HO3Ta [Cc]
functional: r2SCAN+rVV10
density: 7.62 g cm⁻³
formation energy with respect to competing phases: 59 meV/atom
atomisation energy per atom: 6.30 eV/atom

lithium rhodium silicide LiRhSi4 [I4/mcm]
functional: r²SCAN
density: 4.44 g cm⁻³
atomisation energy per atom: 4.56 eV/atom
density of states at the Fermi level: 0.08 per eV per atom

Ni2TaTe2 [C2/m], no spin
functional: r2SCAN+rVV10
density: 9.44 g cm⁻³
atomisation energy per atom: 4.89 eV/atom
density of states at the Fermi level: 0.636 per eV per atom

scandium zirconium molybdenum carbide ScZrMo2C4 [P-3m1]
functional: PBEsol
density: 7.09 g cm⁻³
density of states at the Fermi level: 0.41 per eV per atom

Ca2AuGe [Fm-3m]
functional: r²SCAN
density: 6.17 g cm⁻³
formation energy with respect to competing phases: 76 meV/atom
atomisation energy per atom: 3.60 eV/atom
density of states at the Fermi level: 0.46 per eV per atom

BrCuGeSe2 [P2_1/m]
functional: r2SCAN+D4
density: 4.90 g cm⁻³
density of states at the Fermi level: 0.095 per eV per atom

IrBe3 intermetallic [Immm]
functional: r²SCAN
density: 9.53 g cm⁻³
formation energy with respect to competing phases: -1 meV/atom
atomisation energy per atom: 5.15 eV/atom
density of states at the Fermi level: 0.11 per eV per atom

HfAl6 intermetallic [Cmmm]
functional: r²SCAN
density: 4.90 g cm⁻³
formation energy with respect to competing phases: 25 meV/atom
atomisation energy per atom: 4.21 eV/atom
density of states at the Fermi level: 0.37 per eV per atom

ClTeY [Pmmn]
functional: r²SCAN
density: 4.05 g cm⁻³
formation energy with respect to competing phases: 28 meV/atom
atomisation energy per atom: 4.65 eV/atom

Mg3O6Te [R-3]
functional: r²SCAN
density: 4.47 g cm⁻³
formation energy with respect to competing phases: -49 meV/atom
atomisation energy per atom: 4.78 eV/atom
experimental value: density = 4.47 g/cm³ (rhombohedral Mg3O6Te type, X-ray density)

Ti2InN [P63/mmc]
functional: r²SCAN
density: 6.52 g cm⁻³
formation energy with respect to competing phases: -52 meV/atom
atomisation energy per atom: 5.35 eV/atom
density of states at the Fermi level: 0.56 per eV per atom
experimental value: density = 6.54 g/cm³ (hexagonal, X-ray density)

Ca2GeS4 [Pnma]
functional: r2SCAN+rVV10
density: 2.66 g cm⁻³
formation energy with respect to competing phases: -21 meV/atom
atomisation energy per atom: 4.58 eV/atom
experimental value: density = 2.58 g/cm³ (orthorhombic)

AlCl3O2S [P-1]
functional: r2SCAN+D4
density: 2.10 g cm⁻³
formation energy with respect to competing phases: 44 meV/atom

magnesium iridium hydride MgIrH2 [P4/mmm]
functional: r²SCAN
density: 9.71 g cm⁻³
atomisation energy per atom: 3.66 eV/atom
density of states at the Fermi level: 0.14 per eV per atom

Br2CsH [Immm]
functional: r2SCAN+rVV10
density: 3.28 g cm⁻³
formation energy with respect to competing phases: 26 meV/atom
atomisation energy per atom: 2.69 eV/atom

barium tantalum niobium oxide BaTaNbO6 [Pmc2_1]
functional: PBEsol
density: 6.84 g cm⁻³

lanthanum magnesium silicide La2MgSi2 [P4/mbm]
functional: PBEsol
density: 4.86 g cm⁻³
density of states at the Fermi level: 0.45 per eV per atom

B2F7Na [P1]
functional: r2SCAN+rVV10
density: 2.50 g cm⁻³
atomisation energy per atom: 5.12 eV/atom

TiRhPt2 intermetallic [P4/mmm]
functional: r²SCAN
density: 15.36 g cm⁻³
formation energy with respect to competing phases: -8 meV/atom
atomisation energy per atom: 6.27 eV/atom
density of states at the Fermi level: 0.65 per eV per atom

Pt4SiH2 [I4/mmm]
functional: r²SCAN
density: 15.63 g cm⁻³
atomisation energy per atom: 4.90 eV/atom
density of states at the Fermi level: 0.25 per eV per atom

CsSnF3 [Cc]
functional: r2SCAN+rVV10
density: 4.85 g cm⁻³
atomisation energy per atom: 4.10 eV/atom

NSTa [Pmmn]
functional: r²SCAN
density: 6.97 g cm⁻³
formation energy with respect to competing phases: -11 meV/atom
atomisation energy per atom: 6.38 eV/atom

La4Te3 [I-43d]
functional: r2SCAN+rVV10
density: 7.06 g cm⁻³
formation energy with respect to competing phases: 31 meV/atom
atomisation energy per atom: 5.04 eV/atom
density of states at the Fermi level: 0.33 per eV per atom

molybdenum aluminum boride Mo2Al3B10 [R-3m]
functional: r²SCAN
density: 4.85 g cm⁻³
formation energy with respect to competing phases: 42 meV/atom
atomisation energy per atom: 5.77 eV/atom
density of states at the Fermi level: 0.30 per eV per atom